r2SCAN+rVV10 predicts that BaCmAgPo3 (Cmcm, orthorhombic) has a largest magnetic moment from the spin density integrated over an atomic sphere of 6.87 μB and a min E(other magnetic orders) − min E(altermagnetic orders) of -0.3 meV per magnetic atom.

DFT (r2SCAN) gives Ti2Ni2GeSb (I-42d, tetragonal) a density of states at the Fermi energy of 0.55 per eV per atom.

DFT (r2SCAN) gives the yttrium platinum silicide YPt2Si (Cmcm, orthorhombic) an ε2^inter(0.5 eV) of 16, an ε2^inter(0.75 eV) of 14, an ε2^inter(1 eV) of 14, an ε2^inter(1.25 eV) of 18, an ε2^inter(1.5 eV) of 18 and an ε2^inter(2 eV) of 17.

DFT (r2SCAN) gives Sc2SnN (R-3m) (remark: metallic, and in good metals electrons carry most of the heat) an electronic heat conductivity λe at room temperature by the Wiedemann–Franz–Lorenz law of 42 W/(m·K), a B/G of 1.54, a longitudinal wave velocity of 6.30 km/s, a transverse speed of sound of 3.72 km/s, a mean sound velocity vm of 4.12 km/s, a Debye temperature of 477 K and an amorphous limit of the lattice thermal conductivity of 1.2 W/(m·K).

r2SCAN+rVV10 predicts that Ga2GeSb (I-42d, tetragonal) has a cell volume per atom of 25.4 A^3/atom.

DFT (r2SCAN) predicts that the Sr-Co-Sn compound SrCoSn2 (Cmcm, orthorhombic) has a modulus of the cobalt nuclear quadrupole coupling e²Qq/h of 35.7 MHz and a frequency of the uppermost Co NQR line of 7.60 MHz.

r2SCAN + SOC predicts that the magnesium gallium fluoride MgGaF5 (Immm, orthorhombic) has a VB spin splitting of 0.00 meV, a valence-band spin-splitting constant of 0.00 eV Å, a conduction band spin-splitting energy of 0.00 meV and a conduction-band spin-splitting constant α of 0.00 eV Å.

DFT (r2SCAN) gives the yttrium rhodium iridium boride Y2Rh3Ir2B4 (Fmmm, orthorhombic) an elastic tensor component C44 of 84.1 GPa, an elastic tensor component C55 of 98.3 GPa and an elastic tensor component C66 of 95.2 GPa.

DFT (r2SCAN) gives the Ag-Au-Al compound Ag4Au4Al (I4/mmm, tetragonal) a density of states at the Fermi energy of 0.27 per eV per atom.

r2SCAN+U predicts that the thallium magnesium manganese fluoride Tl2MgMnF6 (Fm-3m, cubic) has a largest magnetic moment from the spin density integrated over an atomic sphere of 4.30 μB.

DFT (r2SCAN) predicts that NaYVO4F (C2/m, monoclinic) has a shortest V–O distance of 1.69 angstrom, a shortest Y–F distance of 2.25 angstrom and a shortest Na–F distance of 2.52 angstrom.

DFT (r2SCAN) predicts that the La-Ni-Al compound La2Ni15Al2 (R-3m, rhombohedral) has a modulus of the aluminum nuclear quadrupole coupling e²Qq/h of 3.45 MHz and a frequency of the uppermost Al NQR line of 1.04 MHz.

DFT (r2SCAN) predicts that the V-W-Ru compound V4W3Ru2 (P-3m1, trigonal) has a real part of the dielectric constant at a wavelength of 633 nm of 6.4 and an imaginary dielectric function ε2(633 nm) of 34.

r2SCAN+U shifted to the HSE06 gap predicts that Ca2AgNi2V3O12 (I4_1/acd, tetragonal) has a static refractive index n(0) of 2.11, a high-frequency relative permittivity of 4.46, a refractive index at 589 nm of 2.18, a long-wavelength birefringence of 0.016, a birefringence at 589 nm of 0.017 and a Vd of 22.

DFT (r2SCAN) gives the magnesium platinum arsenide MgPt7As2 (I4/mmm, tetragonal) a main component Vzz of the EFG tensor at Mg of -0.05 ×10²¹ V/m², an EFG asymmetry (Mg) of 0.00, a modulus of the magnesium nuclear quadrupole coupling e²Qq/h of 0.238 MHz, a frequency of the uppermost Mg NQR line of 0.071 MHz, a main component Vzz of the EFG tensor at As of 1.09 ×10²¹ V/m² and an EFG asymmetry (As) of 0.00.

DFT (r2SCAN) gives the Sm-Zn-Tl compound SmZnTl (P6_3/mmc, hexagonal) an average Bader volume of Sm of 20.8 Å3, an average Bader volume of Zn of 19.7 Å3 and an average Bader volume of Tl of 31.1 Å3.

r2SCAN+U predicts that the scandium titanium oxide Sc2Ti4O9 (Cc, monoclinic) has an average Bader volume of Sc of 8.4 Å3, an average Bader volume of Ti of 8.3 Å3 and an average Bader volume of O of 13.0 Å3.

r2SCAN+rVV10 gives FrAlPo2 (C2/c) an effective mass of electrons of 0.44 m0.

hybrid DFT (HSE06) predicts that the Ba-Pd-Sn compound Ba2Pd2Sn (Fdd2, orthorhombic) has a calculated bandgap energy of 0.00 eV.

r2SCAN+U predicts that the strontium iron tungsten oxide Sr5Fe4WO15 (C2/m, monoclinic) has a magnetization M of 0.32 μB per atom.

DFT (r2SCAN) gives the Hf-Nb-Ir compound Hf3Nb2Ir3 (P6_3/mcm, hexagonal) a B0 of 205 GPa.

r2SCAN+rVV10 gives the potassium sodium bismuth phosphide K4Na2BiP (P-6m2, hexagonal) a 3p orbital population per P atom (occupied states) of 4.7 and a mean energy of the filled phosphorus 3p states measured from the valence band edge of -0.70 eV.

DFT (r2SCAN) predicts that the sodium lithium cadmium chloride NaLiCd2Cl6 (R3, rhombohedral) has a 4d orbital population per Cd atom (occupied states) of 10, a mean energy of the filled cadmium 4d states measured from the valence band edge of -6.37 eV, a 3p orbital population per Cl atom (occupied states) of 5.7 and a mean energy of the filled chlorine 3p states measured from the valence band edge of -1.13 eV.

r2SCAN+rVV10 shifted to the HSE06 gap predicts that the thallium lanthanum uranium sulfide Tl3La2US6 (C2/m, monoclinic) has a calculated onset energy in excess of the band gap Eg of 0.07 eV, an E_onset (direct absorption, α = 10/μm) of 1.62 eV, a direct optical absorption coefficient α at λ = 589 nm of 12 per μm and a η_max of an ideal 0.5 μm thick solar cell (direct transitions only) of 29.4 %.

DFT (r2SCAN) gives the lead palladium oxide PbPd2O4 (I4_1/a, tetragonal) a reflection dip wavelength λ_dip of 430 nm and a R_min at the reflectivity dip of 28 %.

DFT (r2SCAN) predicts that Mg6Ga10Al (P-31m) has an ε2^inter(0.5 eV) of 225, an ε2^inter(0.75 eV) of 113, an ε2^inter(1 eV) of 62, an ε2^inter(1.25 eV) of 49, an ε2^inter(1.5 eV) of 39 and an ε2^inter(2 eV) of 23.

DFT (r2SCAN) gives the Y-Zr-Cu compound Y4ZrCu5 (P4/mmm, tetragonal) a free-carrier plasma frequency of 4.16 eV, a square root of the mean-square Fermi velocity of 4.51 ×10⁵ m/s, a ρλ of 14.1 ×10⁻¹⁶ Ω m², a lowest free-carrier plasma energy of 3.17 eV, a maximum Drude plasma frequency of 4.58 eV and a product of resistivity and electron mean free path along the most favourable axis of 11.8 ×10⁻¹⁶ Ω m².

DFT (r2SCAN) gives the manganese cobalt arsenide MnCoAs (P-62m, hexagonal) a shortest Co–As distance of 2.35 angstrom and a shortest Mn–As distance of 2.58 angstrom.

DFT (r2SCAN) predicts that the yttrium palladium sulfide YPd3S4 (Pm-3n, cubic) has an average Bader volume of Y of 14.4 Å3, an average Bader volume of Pd of 18.1 Å3 and an average Bader volume of S of 19.9 Å3.

DFT (r2SCAN) gives LiVN2 (Pna21) an average Bader volume of Li of 3.2 Å3, an average Bader volume of V of 7.9 Å3 and an average Bader volume of N of 16.8 Å3.

hybrid DFT (HSE06) predicts that the sodium chromium molybdenum oxide Na3Cr2MoO6 (C2/m, monoclinic) has a maximum absolute local magnetic moment on Cr (atomic-sphere integration) of 2.47 μB and a maximum absolute local magnetic moment on Mo (atomic-sphere integration) of 1.67 μB.

DFT (r2SCAN) gives MgZn5Al (Pnma) a density of states at the Fermi energy of 0.26 per eV per atom.